Simulation summary

single gas-phase pair of neutral Co and Br atoms, most stable electronic state found, E = 0 for the dissociated atoms
functional: scalar-relativistic ωB97M-V
remark: not checked against measurements
energy relative to the separated atoms at R = 0.6 Å: 845.6 eV
energy relative to the separated atoms at R = 0.7 Å: 492.0 eV
energy relative to the separated atoms at R = 0.8 Å: 290.5 eV
energy relative to the separated atoms at R = 0.9 Å: 170.4 eV
energy relative to the separated atoms at R = 1 Å: 103.0 eV
energy relative to the separated atoms at R = 1.1 Å: 63.67 eV

single gas-phase pair of neutral S and Ar atoms, most stable electronic state found, E = 0 for the dissociated atoms
functional: scalar-relativistic LDA
remark: not checked against measurements
energy relative to the separated atoms at R = 0.15 Å: 10208.0 eV
energy relative to the separated atoms at R = 0.2 Å: 5860.6 eV
energy relative to the separated atoms at R = 0.25 Å: 3704.0 eV
energy relative to the separated atoms at R = 0.3 Å: 2546.0 eV
energy relative to the separated atoms at R = 0.35 Å: 1807.8 eV
energy relative to the separated atoms at R = 0.4 Å: 1280.5 eV

single gas-phase pair of neutral Zn and Ga atoms, most stable electronic state found, E = 0 for the dissociated atoms
functional: scalar-relativistic r2SCAN
remark: not checked against measurements
energy relative to the separated atoms at R = 0.6 Å: 807.4 eV
energy relative to the separated atoms at R = 0.7 Å: 468.6 eV
energy relative to the separated atoms at R = 0.8 Å: 281.0 eV
energy relative to the separated atoms at R = 0.9 Å: 170.4 eV
energy relative to the separated atoms at R = 1 Å: 101.2 eV
energy relative to the separated atoms at R = 1.1 Å: 61.64 eV

an isolated pair of neutral Li and Ru atoms, lowest electronic state found, relative to the separate atoms
functional: scalar-relativistic ωB97M-V
remark: not checked against measurements
energy relative to the separated atoms at R = 0.8 Å: 60.92 eV
energy relative to the separated atoms at R = 0.9 Å: 37.00 eV
energy relative to the separated atoms at R = 1 Å: 22.30 eV
energy relative to the separated atoms at R = 1.1 Å: 13.39 eV
energy relative to the separated atoms at R = 1.2 Å: 8.071 eV
energy relative to the separated atoms at R = 1.3 Å: 4.942 eV

single gas-phase pair of neutral Na and Ge atoms, most stable electronic state found, E = 0 for the dissociated atoms
functional: scalar-relativistic r2SCAN
remark: not checked against measurements
energy relative to the separated atoms at R = 0.15 Å: 11672.5 eV
energy relative to the separated atoms at R = 0.2 Å: 6739.6 eV
energy relative to the separated atoms at R = 0.25 Å: 4295.3 eV
energy relative to the separated atoms at R = 0.3 Å: 2814.6 eV
energy relative to the separated atoms at R = 0.35 Å: 1907.4 eV
energy relative to the separated atoms at R = 0.4 Å: 1333.7 eV

single gas-phase pair of neutral P and Sn atoms, most stable electronic state found, E = 0 for the dissociated atoms
functional: scalar-relativistic LDA
remark: not checked against measurements
energy relative to the separated atoms at R = 1.2 Å: 48.58 eV
energy relative to the separated atoms at R = 1.3 Å: 31.48 eV
energy relative to the separated atoms at R = 1.4 Å: 19.70 eV
energy relative to the separated atoms at R = 1.5 Å: 11.49 eV
energy relative to the separated atoms at R = 1.6 Å: 5.806 eV
energy relative to the separated atoms at R = 1.8 Å: -0.592 eV

an isolated pair of neutral He and Y atoms, lowest electronic state found, relative to the separate atoms
functional: scalar-relativistic Hartree-Fock
remark: not checked against measurements
energy relative to the separated atoms at R = 1.3 Å: 7.971 eV
energy relative to the separated atoms at R = 1.4 Å: 5.453 eV
energy relative to the separated atoms at R = 1.5 Å: 3.744 eV
energy relative to the separated atoms at R = 1.6 Å: 2.599 eV
energy relative to the separated atoms at R = 1.8 Å: 1.343 eV
energy relative to the separated atoms at R = 2 Å: 0.799 eV

single gas-phase pair of neutral Sb and Bi atoms, most stable electronic state found, E = 0 for the dissociated atoms
functional: scalar-relativistic MP2
remark: not checked against measurements
energy relative to the separated atoms at R = 0.9 Å: 595.1 eV
energy relative to the separated atoms at R = 1 Å: 377.2 eV
energy relative to the separated atoms at R = 1.1 Å: 240.9 eV

an isolated pair of neutral He and Ti atoms, lowest electronic state found, relative to the separate atoms
functional: scalar-relativistic r2SCAN
remark: not checked against measurements; r2SCAN's free Ti atom has a configuration that isn't the lowest in CCSD(T)
energy relative to the separated atoms at R = 0.45 Å: 174.6 eV
energy relative to the separated atoms at R = 0.5 Å: 130.0 eV
energy relative to the separated atoms at R = 0.6 Å: 77.02 eV
energy relative to the separated atoms at R = 0.7 Å: 48.85 eV
energy relative to the separated atoms at R = 0.8 Å: 32.10 eV
energy relative to the separated atoms at R = 0.9 Å: 21.26 eV

single gas-phase pair of neutral Mg and Bi atoms, most stable electronic state found, E = 0 for the dissociated atoms
functional: scalar-relativistic Hartree-Fock
remark: not checked against measurements; lacks spin-orbit coupling, which matters here
energy relative to the separated atoms at R = 1 Å: 135.0 eV
energy relative to the separated atoms at R = 1.1 Å: 88.49 eV
energy relative to the separated atoms at R = 1.2 Å: 59.57 eV
energy relative to the separated atoms at R = 1.3 Å: 41.18 eV
energy relative to the separated atoms at R = 1.4 Å: 29.17 eV
energy relative to the separated atoms at R = 1.5 Å: 21.03 eV

single gas-phase pair of neutral Co and Zr atoms, most stable electronic state found, E = 0 for the dissociated atoms
functional: scalar-relativistic PBE0
remark: not checked against measurements
energy relative to the separated atoms at R = 0.6 Å: 968.5 eV
energy relative to the separated atoms at R = 0.7 Å: 529.0 eV
energy relative to the separated atoms at R = 0.8 Å: 291.1 eV
energy relative to the separated atoms at R = 0.9 Å: 165.6 eV
energy relative to the separated atoms at R = 1 Å: 96.36 eV
energy relative to the separated atoms at R = 1.1 Å: 56.15 eV

single gas-phase pair of neutral Be and Xe atoms, most stable electronic state found, E = 0 for the dissociated atoms
functional: scalar-relativistic LDA
remark: not checked against measurements
energy relative to the separated atoms at R = 1.5 Å: 9.936 eV
energy relative to the separated atoms at R = 1.6 Å: 7.062 eV
energy relative to the separated atoms at R = 1.8 Å: 3.717 eV
energy relative to the separated atoms at R = 2 Å: 2.058 eV
energy relative to the separated atoms at R = 2.2 Å: 1.160 eV
energy relative to the separated atoms at R = 2.4 Å: 0.637 eV

single gas-phase pair of neutral Zn and As atoms, most stable electronic state found, E = 0 for the dissociated atoms
functional: scalar-relativistic r2SCAN
remark: not checked against measurements
energy relative to the separated atoms at R = 0.6 Å: 866.7 eV
energy relative to the separated atoms at R = 0.7 Å: 506.3 eV
energy relative to the separated atoms at R = 0.8 Å: 295.5 eV
energy relative to the separated atoms at R = 0.9 Å: 170.8 eV
energy relative to the separated atoms at R = 1 Å: 102.1 eV
energy relative to the separated atoms at R = 1.1 Å: 63.24 eV

an isolated pair of neutral Cr and Ga atoms, lowest electronic state found, relative to the separate atoms
functional: scalar-relativistic LDA
remark: not checked against measurements
energy relative to the separated atoms at R = 2 Å: -0.451 eV
energy relative to the separated atoms at R = 2.2 Å: -1.372 eV
energy relative to the separated atoms at R = 2.4 Å: -1.780 eV

an isolated pair of neutral Pd and Os atoms, lowest electronic state found, relative to the separate atoms
functional: scalar-relativistic LDA
remark: not checked against measurements; lacks spin-orbit coupling, which matters here
energy relative to the separated atoms at R = 1.8 Å: 0.896 eV
energy relative to the separated atoms at R = 2 Å: -2.607 eV
energy relative to the separated atoms at R = 2.2 Å: -3.602 eV

single gas-phase pair of neutral B and Cd atoms, most stable electronic state found, E = 0 for the dissociated atoms
functional: scalar-relativistic LDA
remark: not checked against measurements
energy relative to the separated atoms at R = 0.125 Å: 10921.5 eV
energy relative to the separated atoms at R = 0.15 Å: 7942.0 eV
energy relative to the separated atoms at R = 0.2 Å: 4697.1 eV
energy relative to the separated atoms at R = 0.25 Å: 2970.6 eV
energy relative to the separated atoms at R = 0.3 Å: 1951.4 eV
energy relative to the separated atoms at R = 0.35 Å: 1331.6 eV

single gas-phase pair of neutral Cr and Lu atoms, most stable electronic state found, E = 0 for the dissociated atoms
functional: scalar-relativistic LDA
remark: not checked against measurements
energy relative to the separated atoms at R = 2.2 Å: -1.331 eV
energy relative to the separated atoms at R = 2.4 Å: -1.578 eV

an isolated pair of neutral Ne and Nb atoms, lowest electronic state found, relative to the separate atoms
functional: scalar-relativistic CCSD(T)
remark: not checked against measurements
energy relative to the separated atoms at R = 0.7 Å: 268.2 eV
energy relative to the separated atoms at R = 0.8 Å: 160.4 eV
energy relative to the separated atoms at R = 0.9 Å: 101.2 eV
energy relative to the separated atoms at R = 1 Å: 66.44 eV
energy relative to the separated atoms at R = 1.1 Å: 44.42 eV
energy relative to the separated atoms at R = 1.2 Å: 29.80 eV

single gas-phase pair of neutral Rh and Xe atoms, most stable electronic state found, E = 0 for the dissociated atoms
functional: scalar-relativistic r2SCAN
remark: not checked against measurements
energy relative to the separated atoms at R = 0.8 Å: 675.2 eV
energy relative to the separated atoms at R = 0.9 Å: 429.5 eV
energy relative to the separated atoms at R = 1 Å: 276.2 eV
energy relative to the separated atoms at R = 1.1 Å: 176.7 eV
energy relative to the separated atoms at R = 1.2 Å: 113.7 eV
energy relative to the separated atoms at R = 1.3 Å: 73.88 eV

single gas-phase pair of neutral F and Cs atoms, most stable electronic state found, E = 0 for the dissociated atoms
functional: scalar-relativistic CCSD(T)
remark: not checked against measurements
energy relative to the separated atoms at R = 0.5 Å: 961.4 eV
energy relative to the separated atoms at R = 0.6 Å: 555.1 eV
energy relative to the separated atoms at R = 0.7 Å: 342.8 eV
energy relative to the separated atoms at R = 0.8 Å: 213.9 eV
energy relative to the separated atoms at R = 0.9 Å: 130.0 eV
energy relative to the separated atoms at R = 1 Å: 77.84 eV

single gas-phase pair of neutral B and Tl atoms, most stable electronic state found, E = 0 for the dissociated atoms
functional: scalar-relativistic LDA
remark: not checked against measurements
energy relative to the separated atoms at R = 0.5 Å: 670.7 eV
energy relative to the separated atoms at R = 0.6 Å: 385.8 eV
energy relative to the separated atoms at R = 0.7 Å: 225.5 eV

single gas-phase pair of neutral Be and V atoms, most stable electronic state found, E = 0 for the dissociated atoms
functional: scalar-relativistic PBE0
remark: not checked against measurements
energy relative to the separated atoms at R = 0.7 Å: 86.33 eV
energy relative to the separated atoms at R = 0.8 Å: 50.99 eV
energy relative to the separated atoms at R = 0.9 Å: 30.32 eV
energy relative to the separated atoms at R = 1 Å: 18.60 eV
energy relative to the separated atoms at R = 1.1 Å: 12.07 eV
energy relative to the separated atoms at R = 1.2 Å: 8.418 eV

an isolated pair of neutral Zn and Tc atoms, lowest electronic state found, relative to the separate atoms
functional: scalar-relativistic CCSD(T)
remark: not checked against measurements
energy relative to the separated atoms at R = 1.3 Å: 36.61 eV
energy relative to the separated atoms at R = 1.4 Å: 24.34 eV
energy relative to the separated atoms at R = 1.5 Å: 16.01 eV
energy relative to the separated atoms at R = 1.6 Å: 10.39 eV
energy relative to the separated atoms at R = 1.8 Å: 4.313 eV
energy relative to the separated atoms at R = 2 Å: 1.840 eV

single gas-phase pair of neutral B and Si atoms, most stable electronic state found, E = 0 for the dissociated atoms
functional: scalar-relativistic PBE0
remark: not checked against measurements
energy relative to the separated atoms at R = 0.3 Å: 794.8 eV
energy relative to the separated atoms at R = 0.35 Å: 561.8 eV
energy relative to the separated atoms at R = 0.4 Å: 403.2 eV
energy relative to the separated atoms at R = 0.45 Å: 294.0 eV
energy relative to the separated atoms at R = 0.5 Å: 218.0 eV
energy relative to the separated atoms at R = 0.6 Å: 126.3 eV